{"formula": "a shorted capacitor of wurtzite Al0.75Sc0.25N (0001) between Zr-ended ZrB2(0001) electrodes", "case": "8 cation planes thick, ordered alloy with zigzag chains of the rarer cation, AlB2-type ZrB2 strained to fit the film, abrupt single-domain model, at the interface that the polarization points away from", "xc": "r2SCAN+rVV10", "remark": "not checked against measurements", "areal density of contacts from the film's Sc to the electrode's Zr [per nm²]": 8.4, "shortest length of contacts from the film's Sc to the electrode's Zr [Å]": 3.06, "mean length of contacts from the film's Sc to the electrode's Zr [Å]": 3.08}
{"formula": "H₂O on Si(111) whose top Si atoms each carry one OH", "case": "molecular adsorption, coverage 0.87 nm⁻²", "xc": "RPA+rSE@PBEsol//r2SCAN+rVV10", "remark": "not checked against measurements; an idealized termination", "adsorption energy (negative if bound) [eV]": -0.81}
{"formula": "amorphous HfO₂ surface with an OH density of 6.7 nm⁻²", "case": "reaction PhSH → SPh* + H* (by S-H scission; PhSH = benzenethiol), surface cell area 1.19 nm², p = 10 Pa", "xc": "transition-state theory on ωB97M-V//r2SCAN+rVV10", "remark": "r2SCAN+rVV10 missed its lab check on sticking probabilities; one patch of a glass that a learned potential made; with estimated vibrations", "log10 of the rate constant of the reaction from the adsorbed state in s⁻¹ (250 °C)": 11.3}
{"formula": "hydroxylated (0001) surface of α-quartz SiO₂ (geminal silanols, 9.7 OH/nm²)", "case": "ordered monolayer of the aminosilane C16H34F3NSi (O-H* + R-SiMe2(NMe2) → O-SiMe2R* + HNMe2, R = 12,12,12-trifluorododecyl)", "xc": "rev-vdW-DF2", "remark": "not checked against measurements; a small difference, which magnifies errors", "reaction energy per added molecule (on going from 1.95 to 2.44 per nm², negative if favourable) [eV]": -1.2, "reaction energy per added molecule (on going from 2.44 to 3.25 per nm², negative if favourable) [eV]": -0.1}